DFT results

| Compound | Symmetry | System | experimental value | Functional | Remark | Result |
|---|---|---|---|---|---|---|
| Ba₃Mo₂O₇ | I4/mmm | - | - | DFT (LDA) | - | density of states within about 0.4 eV of the Fermi level 0.370 states/eV per atom |
| Ge₂O₆Ti | C2 | - | - | DFT (PBEsol) | doubtful | hole mass (harmonic mean over directions) 4.000 m_e |
| As₂BaMn₂ | I4/mmm | - | - | DFT (PBE) | not the ground state | magnetic moment 0.7 μB/atom |
| AlN₃ScY | P3m1 | -1.2% uniaxial deformation along [1-100] | - | PET-OMAD-S (machine-learned potential) | - | energy relative to the unstrained cell 1.460 meV/atom; uniaxial stress, positive in tension -3.601 GPa |
| K2La2Ti3O10 | I4/mmm | -0.8% biaxial strain in the (110) plane | - | DFT (PBE) | doubtful | hole mass (harmonic mean over directions) 1.814 m_e |
| As₂Ga₃InSb₂ | Pm | -3% biaxial strain parallel to (001) | - | DFT (PBEsol) | - | lattice constant a 6.738 Å; lattice constant b 4.105 Å; lattice constant c 7.476 Å; density 5.761 g/cm³; mean distance to the nearest neighbour 2.493 Å; shortest distance from Sb to its first shell of neighbours 2.585 Å |
| Co₂FeO₆V | P-1 | - | - | PBE+U | - | largest spin moment on one atom 4.260 μB |
| beta-Sn | - | - | highest zone-centre phonon = 126.6 cm⁻¹ (β-Sn, Γ5 mode, zero-pressure value of fit to pressure data, Raman spectroscopy) | DFT (PBEsol) | without LO-TO splitting | highest zone-center phonon 134 cm-1 |
| VW3CN3 | Cm | - | - | DFT (PBEsol) | - | volume 11 Å³/atom |
| alpha-N₄Si₃ | - | +1.5% uniaxial deformation along [1-100] | N4Si3 (amorphous): electron mass = 0.5 m_e (film, approximate value) | GFN1-xTB (tight binding) | - | electron effective mass 0.82 m_e |
| MoReSe₄ | P-6m2 | - | - | DFT (LDA) | - | volume 19 Å³/atom |
| B2NP | P3m1 | - | - | r²SCAN+D3(BJ) | doubtful | formation energy 0.0 eV/atom |
| O₈TiV₂Zr | C222 | -1% uniaxial deformation along [100] | - | DFT (r2SCAN) | - | magnetic moment 0.2 μB/atom |
| ordered Zr₀.₅Ti₀.₅N | P4/mmm | - | - | MACE-MPA-0 (machine-learned potential) | - | formation energy -1.7 eV/atom |
| Ge₃PtS₇Zr | I4mm | - | - | MACE-MPA-0 (machine-learned potential) | - | volume 23 Å³/atom |
| NbO2 | Fm-3m | - | - | DFT (PBE) | doubtful: it includes the strain energy of another functional's geometry | energy relative to the C2/m structure 238.0 meV/atom |
| PtSiV | P6₃/mmc | +1.5% biaxial strain parallel to (0001) | - | DFT (PBEsol) | - | volume 14 Å³/atom |
| orthorhombic GeNi | - | (001) in-plane biaxial strain of +1.6%, no out-of-plane cell relaxation | - | PET-OMAD-S (machine-learned potential) | - | energy relative to the unstrained cell 7.062 meV/atom; mean in-plane stress, positive in tension 5.180 GPa |
| C₃Pb₂Si₃Sn₂ | R3m | - | - | DFT (LDA) | - | volume 18 Å³/atom |
| Bi₂CaMn | P4/nmm | (100) in-plane biaxial strain of +3.6%, no out-of-plane cell relaxation | unstrained Bi2CaMn (P4/nmm): band gap = 0 eV (a metal, no gap) | DFT (PBEsol) | - | calculated band gap 0.0 eV |
| AuCu3-type LaSn₃ | - | - | - | DFT (PBE) | - | mean Fermi velocity 5.941 10⁵ m/s |
| In₂NP | R3m | (0001) in-plane biaxial strain of +2%, no out-of-plane cell relaxation | - | PET-OMAD-S (machine-learned potential) | - | energy relative to the unstrained cell 9.074 meV/atom; mean in-plane stress, positive in tension 3.452 GPa |
| NaNbSe₂ | P6₃/mmc | +1.2% biaxial strain parallel to (0001) | - | PBE0@PBE | - | calculated band gap 1.5 eV |
| Fe₃Ni₄Pt | R-3m | - | - | MACE-MPA-0 (machine-learned potential) | - | shear modulus (Hill average) 80.16 GPa; Young's modulus (Hill average) 211.0 GPa; elastic constant C11 307.8 GPa; elastic constant C12 129.2 GPa; elastic constant C13 118.3 GPa; elastic constant C33 375.1 GPa |